First-principles data

Si₃N₄/Al₀.₂₅Ga₀.₇₅N (polar faces), N atom (bonded to 3 Si at 1.70 to 1.78 Å; 1.8 Å from the defect's centre; 3.7 Å into the amorphous Si3N4 from the interface at the N face (000-1) of Al0.25Ga0.75N) at a Si dangling bond (backed by three N) (charge 0; spin moment 1 μB; 5.1 Å into the amorphous Si3N4 from the interface at the N face (000-1) of Al0.25Ga0.75N) in a stack; HSE06 hybrid DFT (remark: one small model of the interface); intrinsic-atomic-orbital (IAO) charge of N (ground state): -1.11 e
amorphous Al2O3 on amorphous InGaZn4O7, added N atom (bonded to 4 Al at 1.78 to 2.14 Å; 5.3 Å into the amorphous Al2O3 from the interface) at an O vacancy with added N (charge -1; 5.3 Å into the amorphous Al2O3 from the interface) in a stack; HSE06 hybrid DFT (remark: one small model of the interface); intrinsic-atomic-orbital (IAO) charge of N (ground state): -1.14 e
Al₂SiO₅ film on the GaN(0001) substrate, N atom (bonded to 1 H at 1.01 Å and 3 Ga at 1.95 to 1.96 Å; bonded to the added H; 6.4 Å into the GaN from the interface at the N face (000-1) of GaN) at interstitial H (charge +1; 5.4 Å into the GaN from the interface at the N face (000-1) of GaN) in a stack; HSE06 hybrid DFT (remark: one small model of the interface); intrinsic-atomic-orbital (IAO) charge of N (ground state): -0.79 e
SiO2 on Si3N4, N atom (bonded to 2 Si at 1.69 to 1.73 Å with an angle of 118°; 0.0 Å from the defect's centre; 4.5 Å into the amorphous Si3N4 from the interface) at an N dangling bond (backed by two Si) (charge +1; spin moment 2 μB; 4.5 Å into the amorphous Si3N4 from the interface) in a stack; HSE06 hybrid DFT (remark: one small model of the interface; its carriers may lie in a trap of the stack's own; this charge may be bound only by the small cell); intrinsic-atomic-orbital (IAO) charge of N (ground state): -0.79 e